First-principles data

At the r2SCAN+rVV10 level, the etch step (*Ge)(*Si)(*SiF)GeF + F(g) → (*Si)(*SiF)GeF2 + *Ge• (F• breaking the Ge-Ge back bond) on Si0.5Ge0.5(100)-(2×1) with its dimer atoms each bearing one F (at a site where one Ge atom starts bonded to F at 1.74, Si at 2.40, Si at 2.47, Ge at 2.44 Å, 1.22 nm² cell) (remark: its electronic state is in doubt; one random arrangement of the alloy) shows a Ge-F distance of the newly formed bond in the product of 1.74 angstrom.
According to r2SCAN+rVV10, the etch step (*Ge)2(*GeH)Ge• + ClF3(g) → (*Ge)2(*GeH)GeF + ClF2(g) (the dangling bond taking F from ClF3) on H-terminated Ge(100)-(2×1) (one H per dimer atom) (1.28 nm² surface cell) (remark: a structure isn't fully relaxed) has a product Ge-F bond length (new bond) of 1.77 angstrom.